Within HSE06 on r2SCAN geometries, a Ga atom (bonded to 5 O; 3.89 Å from the defect) at an O vacancy (charge 0; the missing O was bonded to 2 Ga and 1 Zn; nearest metals Ga at 1.6 Å, Ga at 1.7 Å, Zn at 2.6 Å, Ga at 3.0 Å and Ga at 3.3 Å) in a-GaZnO (Ga:Zn = 5:1) (remark: such values missed their lab check; a learned potential made the glass) is found to have a C_Q(⁷¹Ga) of -5.9 MHz.

Within r2SCAN with semicore states, a Ga atom (bonded to 4 O at 1.80 to 1.85 Å) (the lower in coupling of 2 such) in amorphous Ga2O3 (defect-free, quenched sample 6) (remark: such values missed their lab check; a learned potential made the glass) is found to have a C_Q(⁷¹Ga) of -13.7 MHz.

Within r2SCAN with semicore states, a Ga atom (bonded to 5 O at 1.87 to 1.99 Å) in a-InGaO (In:Ga = 1:5) (defect-free, quenched sample 6) (remark: such values missed their lab check; a learned potential made the glass) is found to have a C_Q(⁷¹Ga) of -12.5 MHz.

A Ga atom (bonded to 4 O at 1.83 to 1.89 Å) (the higher in coupling of 2 such) in amorphous oxide with a metal composition of In:Ga:Zn = 1:3:2 (defect-free, quenched sample 8) was studied in LAK on r2SCAN geometries (remark: such values missed their lab check; a learned potential made the glass), where its C_Q(⁷¹Ga) equals 13.2 MHz.

A Ga atom (bonded to 5 O; 3.53 Å from the defect) at an O vacancy holding one H (charge -1; as H on metal; the missing O was bonded to 1 In, 2 Ga and 1 Zn; nearest metals In at 1.6 Å, Ga at 2.0 Å, Ga at 2.1 Å, Zn at 2.7 Å and Ga at 3.5 Å) in amorphous In-Ga-Zn oxide (In:Ga:Zn = 2:3:1) was studied in DFT (r2SCAN) (remark: such values missed their lab check; a learned potential made the glass; it may ionize in a larger cell; metals trap two of the electrons, and in HSE06 such forms are almost never as stable as charge +1), where its C_Q(⁷¹Ga) equals 8.4 MHz and its quadrupolar asymmetry equals 0.54.

A Ga atom (bonded to 5 O at 1.88 to 2.27 Å) in a-InGaO (In:Ga = 1:1) (defect-free, quenched sample 7) was studied in LAK on r2SCAN geometries (remark: such values missed their lab check; a learned potential made the glass), where its C_Q(⁷¹Ga) equals -17.4 MHz.

A Ga atom (bonded to 5 O at 1.83 to 2.15 Å) in amorphous In-Ga-Zn oxide (In:Ga:Zn = 1:2:1) (defect-free, quenched sample 7) was studied in LAK on r2SCAN geometries (remark: such values missed their lab check; a learned potential made the glass), where its C_Q(⁷¹Ga) equals -22.3 MHz.

Within LAK on r2SCAN geometries, a Ga atom (bonded to 5 O at 1.89 to 2.08 Å) in amorphous oxide with a metal composition of In:Ga:Zn = 1:4:1 (defect-free, quenched sample 6) (remark: such values missed their lab check; a learned potential made the glass; the sign means little, as η is near 1) is found to have a C_Q(⁷¹Ga) of 10.4 MHz.

A Ga atom (bonded to 4 O; 2.74 Å from the defect) at an O vacancy holding two H (charge +2; as one H on metal and a hydroxyl; the missing O was bonded to 2 Ga and 1 Zn; nearest metals Ga at 1.8 Å, Zn at 2.2 Å, Ga at 2.9 Å, Zn at 3.1 Å and Ga at 3.2 Å) in a-GaZnO (Ga:Zn = 1:1) was studied in DFT (r2SCAN) (remark: such values missed their lab check; a learned potential made the glass), where its C_Q(⁷¹Ga) equals 9.7 MHz and its quadrupolar asymmetry equals 0.78.

A Ga atom (bonded to 4 O at 1.82 to 1.88 Å) (the lower in coupling of 2 such) in amorphous In-Ga oxide (In:Ga = 1:2) (defect-free, quenched sample 8) was studied in LAK on r2SCAN geometries (remark: such values missed their lab check; a learned potential made the glass), where its C_Q(⁷¹Ga) equals 12.5 MHz.

Within DFT (r2SCAN), a Ga atom (bonded to 4 O; 3.30 Å from the defect) at an O vacancy holding two H (charge 0; as two H on metals; the missing O was bonded to 2 Ga and 1 Zn; nearest metals Zn at 1.7 Å, Ga at 2.3 Å, Ga at 2.3 Å, Zn at 3.4 Å and Ga at 3.4 Å) in amorphous Ga-Zn oxide (Ga:Zn = 1:2) (remark: such values missed their lab check; a learned potential made the glass) is found to have a C_Q(⁷¹Ga) of 10.5 MHz and a quadrupolar asymmetry of 0.05.

A Ga atom (bonded to 4 O; 3.14 Å from the defect) at an O vacancy holding two H (charge +2; as one H on metal and a hydroxyl; the missing O was bonded to 2 Ga and 1 Zn; nearest metals Zn at 1.7 Å, Ga at 1.8 Å, Ga at 3.1 Å, Ga at 3.3 Å and Ga at 3.3 Å) in a-GaZnO (Ga:Zn = 2:1) was studied in DFT (r2SCAN) (remark: such values missed their lab check; a learned potential made the glass; includes a lasting rearrangement of the glass), where its C_Q(⁷¹Ga) equals 14.3 MHz and its quadrupolar asymmetry equals 0.60.